{"formula": "low-density amorphous InGaZnO4 (5.53 g/cm³)", "case": "O atom (of a hydroxyl; neighbours Ga at 1.87 Å (which has 4 O), In at 2.22 Å (6 O); H at 0.980 Å; 0.98 Å from the defect) at interstitial H (charge +1; as a hydroxyl; nearest metals Ga at 2.4 Å, In at 2.7 Å, Ga at 2.8 Å, Zn at 2.9 Å and Ga at 2.9 Å)", "xc": "LAK with a full core hole on r2SCAN geometries", "remark": "such values missed their lab check; a learned potential made the glass", "shift of the onset of the O K-edge absorption (relative to the same atom without the defect) [eV]": 1.80, "shift of the centroid of the O K-edge absorption (relative to the same atom without the defect) [eV]": 0.71}